CoAl (Pm-3m) (in hydrostatic tension) was studied in PBEsol, where its negative pressure −P at an average linear strain of 12% equals 31.4 GPa, its negative pressure −P at an average linear strain of 14% equals 32.3 GPa, its negative pressure −P at an average linear strain of 16% equals 32.5 GPa, its negative pressure −P at an average linear strain of 18% equals 32.3 GPa and its negative pressure −P at an average linear strain of 20% equals 31.7 GPa.

Within PBEsol, hexagonal WC (P-6m2, no. 187) (WC-type, equal tensile stress in all directions) is found to have a negative pressure −P at an average linear strain of 0.8% of 9.27 GPa, a negative pressure −P at an average linear strain of 2% of 21.3 GPa, a negative pressure −P at an average linear strain of 4% of 37.2 GPa, a negative pressure −P at an average linear strain of 6% of 48.8 GPa, a negative pressure −P at an average linear strain of 8% of 56.9 GPa and a negative pressure −P at an average linear strain of 10% of 62.3 GPa.